| compound | symmetry | theory | wire-grid polarisation extinction ratio for 248 nm light [dB] | pass-axis transmittance of the wire grid at 248 nm [%] |
|---|---|---|---|---|
| Bi₂CdPt₂Y | I-42d, tetragonal | Meep, on r2SCAN+rVV10 | 32.4 | 44 |
| Heusler AlRu₂Ta | - | Meep, on r2SCAN | 31.1 | 52 |